Calculated properties

| compound | symmetry | system | functional | result |
|---|---|---|---|---|
| tetragonal FePt4Ni4 | I4/mmm | neutral vacant Pt site (Va_Pt), 27 atoms/cell | DFT-r2SCAN | DOS within ~0.4 eV of EF 0.753 states/eV per atom; spin polarisation in the vicinity of the Fermi level -50.33 %; net spin magnetisation per cell 23.19 μ_B; maximum site-projected spin moment 3.392 μ_B |
| SrCa2Zn2 | I4/mmm | Ni substituting for Zn, 10% Ni | DFT-PBEsol | DOS within ~0.4 eV of EF 0.928 states/eV per atom |
| trigonal ZrPdTe4 | P-3m1 | Mo substituting for Zr (Mo_Zr), 1/4 substitution | r²SCAN+rVV10 | DOS within ~0.4 eV of EF 0.306 states/eV per atom; spin polarisation in the vicinity of the Fermi level 7.71 %; net spin magnetisation per cell 2.893 μ_B; maximum site-projected spin moment 2.231 μ_B |
| Sr5Ga2Sn | Fmmm | neutral Sn vacancy, 32-atom cell | DFT-r2SCAN | DOS within ~0.4 eV of EF 0.819 states/eV per atom |
| LaScZn2 | P4/mmm | - | DFT-r2SCAN | DOS within ~0.4 eV of EF 0.859 states/eV per atom |
| Ca2RhPdN | P4/mmm | neutral Pd-on-Ca antisite, 40-atom cell | r²SCAN+SOC | DOS within ~0.4 eV of EF 0.417 states/eV per atom |
| Mn2Al5 | R-3m | - | DFT (LDA) | DOS within ~0.4 eV of EF 0.444 states/eV per atom |
| L12 VCo3 | - | - | MS-PBEl | DOS within ~0.4 eV of EF 0.683 states/eV per atom |
| Cu2BiF8 | C2/m | - | optB88-vdW | DOS within ~0.4 eV of EF 0.606 states/eV per atom; maximum site-projected spin moment 0.000 μ_B |
| tetragonal ordered Fe3Sn0.5Si0.5 | P4/mmm | Sb substituting for Sn (Sb_Sn), 1/4 substitution | DFT (LDA) | DOS within ~0.4 eV of EF 1.054 states/eV per atom; spin polarisation in the vicinity of the Fermi level -8.36 %; net spin magnetisation per cell 40.76 μ_B; maximum site-projected spin moment 2.543 μ_B |
| tetragonal La4YCu5 | P4/mmm | K substituting for La (K_La) (14-fold site), x_K = 25% | DFT-PBEsol | DOS within ~0.4 eV of EF 0.912 states/eV per atom |
| tetragonal TaNi | P4/mmm | - | DFT-r2SCAN | DOS within ~0.4 eV of EF 0.893 states/eV per atom |